Calculated properties

[DFT-r2SCAN] lateral Au diffusion within the coincidence-lattice interface of Cu(111) on Ti-terminated TiN(111), matched at 4:3 surface cells, rotated by 30°, TiN strained by -2.4% and -2.4% (remark: this method missed its lab check; an idealized interface): migration barrier of the pair of substitutional Au and a vacancy on Cu sites (along [-101]) = 0.76 eV, migration barrier of the pair of substitutional Au and a vacancy on Cu sites (along [1-21]) = 0.76 eV